Computed values

Calculations on CoMnSe2 (space group P-4m2) with HSE (remark: doubtful) yield a largest local spin magnetic moment μ_spin of 4.093 Bohr magnetons.
With HSE, we obtain for Li2UBr6 (space group C2/m) a largest local spin magnetic moment μ_spin of 1.920 Bohr magnetons.
Calculations on Ge incorporated on the O sublattice in scheelite-type lutetium vanadate (space group I4_1/a) (1 out of 16) with WC (remark: doubtful: differences from other cells or methods may come from unequal k-meshes, smearings or other settings) yield a largest local spin magnetic moment μ_spin of 1.567 Bohr magnetons.
Calculations on CrTi3Te8 (space group R-3m) with HSE yield a largest local spin magnetic moment μ_spin of 3.308 Bohr magnetons.